First-principles data

## SnGe2SiO8 (Cmmm, orthorhombic)
PBEsol results
computed smallest direct gap: 1.759 eV

## SrMoO4 (I41/amd)
TASK results
computed smallest direct gap: 5.020 eV

## Zr3Pt4Sb4 (I-42m, tetragonal)
HISS results
computed smallest direct gap: 1.990 eV

## Sr3GeO (Pnma, orthorhombic), uniaxial strain ε = +2.4% along [010]
rMS-RPBEl results
computed smallest direct gap: 0.459 eV

## Pb3Ti2SnO9 (Cm, monoclinic), uniaxial strain ε = -4.5% along [001]
revTPSS results
computed smallest direct gap: 2.499 eV

## B2PAs (P3m1, trigonal), (0001)-plane biaxial strain: +2.4%
HSE06@PBE results
computed smallest direct gap: 2.788 eV

## NaNbS2 (P-6m2)
HSE06 results
computed smallest direct gap: 1.842 eV
arithmetic mean of the Voigt and Reuss shear moduli: 48.42 GPa
polycrystalline Young's modulus (Hill): 122.0 GPa
elastic stiffness c11: 179.5 GPa
elastic stiffness c12: 53.16 GPa
elastic stiffness c13: 35.07 GPa

## Cs3K2AuBi2 (R-3m, rhombohedral), under +1.8% shear between [0001] and [11-20]
TM results
computed smallest direct gap: 0.907 eV

## zinc-blende GaN (F-43m), -1.6% uniaxial strain along [110]
HSE06@PBE results
computed smallest direct gap: 2.995 eV
experimental value: unstrained GaN (zincblende, F-43m): band gap 3.3 eV (extrapolated to 0 K)

## HfGe2SiO8 (Cmmm, orthorhombic)
r2SCAN results
computed smallest direct gap: 3.053 eV

## C16H10ZnN4O2 (P-1, triclinic)
GAM results
computed smallest direct gap: 2.591 eV

## C4H8N2S3 (P21), at 3 GPa
HSE06+D3 results
computed smallest direct gap: 2.317 eV

## Ga4BP5 (R3m), at 9 GPa
RS-DDH results
computed smallest direct gap: 1.468 eV

## MgCd2S2Se (I4mm)
LDA results
remark: doubtful: the gap is so narrow that the bands may be crossed or inverted
computed smallest direct gap: 1.099 eV

## Pb3Be3S2Se4 (Cm, monoclinic), uniaxial strain ε = +0.75% along [010]
GLLB-SC results
computed smallest direct gap: 2.415 eV

## CSe2 (Pnma, orthorhombic)
r2SCAN0 results
computed smallest direct gap: 4.263 eV

## Hf5S2Se8 (C2/m)
HSE06 results
computed smallest direct gap: 1.277 eV

## C4H4I2ZnN2 (Imma), at 3 GPa
sX-LDA results
computed smallest direct gap: 2.212 eV

## SrPb5Te6 (C2/m, monoclinic), (001)-plane biaxial strain: -1.5%
r2SCAN results
computed smallest direct gap: 1.361 eV

## C2H6I5SeTa (Cmc21, orthorhombic)
r2SCAN+rVV10 results
computed smallest direct gap: 1.429 eV

## GaAl3P2Sb2 (Cm, monoclinic), +3% (001) biaxial strain, out-of-plane dimension fixed
AM05 results
computed smallest direct gap: 0.147 eV

## Mg3BeN2O (P4/mmm, tetragonal)
HSE06 results
computed smallest direct gap: 2.553 eV
arithmetic mean of the Voigt and Reuss shear moduli: 75.25 GPa
polycrystalline Young's modulus (Hill): 190.9 GPa
elastic stiffness c11: 301.4 GPa
elastic stiffness c12: 23.16 GPa
elastic stiffness c13: 64.15 GPa

## TiSn2O6 (P-31m, trigonal), fixed ZrSn2O6 cell
DSH results
computed smallest direct gap: 4.551 eV

## K5PdAgO2 (P4/mmm, tetragonal)
HSE06 results
computed smallest direct gap: 1.047 eV

## monoclinic Ga2S3
HSE06 results
computed smallest direct gap: 2.984 eV
directional harmonic mean hole mass ⟨1/m_h*⟩⁻¹: 0.895 m_0
experimental value: optical gap 3.44 eV (α, monoclinic)

## K3AlF6 (I4/mmm, tetragonal)
r2SCAN0 results
computed smallest direct gap: 8.860 eV

## Mg3Nb6O11 (P-3m1)
HSE06 results
computed smallest direct gap: 1.720 eV

## Cd2Ge3O8 (C2/m, monoclinic), uniaxial strain ε = -1.2% along [100]
HSE06 results
computed smallest direct gap: 3.662 eV

## Au2ScAsSe4 (I-4)
HSE06 results
computed smallest direct gap: 1.437 eV
directional harmonic mean hole mass ⟨1/m_h*⟩⁻¹: 0.705 m_0

## Ba2SrCl6 (P-62m, hexagonal)
vdW-DF3-opt2 results
computed smallest direct gap: 4.237 eV

## PbCd5S6 (P3m1, trigonal)
HSE06 results
computed smallest direct gap: 2.251 eV

## Ag2ZnSiSe2Te2 (C2, monoclinic), uniaxial strain ε = +1% along [100]
PBEsol results
computed smallest direct gap: 0.252 eV